Calculated properties

Task: estimate the DFT-r2SCAN result for ZnAuF<sub>3</sub> (zinc gold fluoride) (Pmn2<sub>1</sub>).
Answer: magnetization M 0.0 Bohr magnetons per atom

Task: estimate the DFT-r2SCAN result for Ti<sub>4</sub>MoNi<sub>3</sub> intermetallic (P4/mmm).
Answer: magnetization M 0.0 Bohr magnetons per atom